{"formula": "Au2KCs3AsP", "sg": "No. 6", "xc": "PBEsol+D3(BJ)", "calculated bandgap [eV]": 0.64}
{"formula": "MgCdHgS3", "sg": "P-4m2", "xc": "r2SCAN", "calculated bandgap [eV]": 1.40}
{"formula": "Nb2VTiN2", "sg": "No. 44", "case": "on the lattice of TiVMo2N2", "xc": "HSE06", "calculated bandgap [eV]": 0.00}
{"formula": "SnNb2Se6", "sg": "No. 164", "xc": "r2SCAN+D3(BJ)", "calculated bandgap [eV]": 0.00}
{"formula": "ordered TlI0.5Cl0.5", "sg": "No. 38", "case": "+1% biaxial strain in the (001) plane", "xc": "rVV10", "calculated bandgap [eV]": 1.46}
{"formula": "AlGa2B2P5", "sg": "Imm2", "xc": "HSE06", "calculated bandgap [eV]": 1.14}
{"formula": "C", "sg": "Fd-3m", "xc": "LDA", "calculated bandgap [eV]": 4.18, "measured": "band gap 5.45 eV (diamond, 298 K)"}
{"formula": "ordered BeS0.2Te0.8", "sg": "No. 44", "xc": "HSE06", "calculated bandgap [eV]": 2.32}
{"formula": "ZnRhRuV", "sg": "No. 216", "xc": "PBEsol", "calculated bandgap [eV]": 0.00}
{"formula": "BiSnAg", "sg": "No. 216", "xc": "HSE06", "calculated bandgap [eV]": 0.00}
{"formula": "YSi2TaO8", "sg": "No. 82", "xc": "r2SCAN", "calculated bandgap [eV]": 3.88}
{"formula": "PdNb6Ta", "sg": "No. 200", "xc": "LDA", "calculated bandgap [eV]": 0.00}